First-principles data

The reaction O-Sn(NMe2)(OH)2* + H2O → O-Sn(OH)3* + HNMe2 (co-reactant's ligand exchange; following O-H* + Sn(NMe2)4 → O-Sn(NMe2)3* + HNMe2 and then O-Sn(NMe2)3* + H2O → O-Sn(NMe2)2(OH)* + HNMe2 and then O-Sn(NMe2)2(OH)* + H2O → O-Sn(NMe2)(OH)2* + HNMe2; the grafted Sn is bonded to one O of the surface) on α-cristobalite SiO2(101) with 4.9 single silanols per nm² (1.63 nm² cell) was studied in transition-state theory on HSE06-D3(BJ)//r²SCAN+rVV10 with a CCSD(T) cluster correction (remark: r2SCAN+rVV10 missed its lab check on barriers; the products lie above the transition state), where its log10(k_f/s⁻¹) at 400 °C starting from the adsorbed pre-reaction complex equals 10.8.